## Sc4AuCu2Ga [R-3m]
r2SCAN results
mean atomic volume: 18 Å³ per atom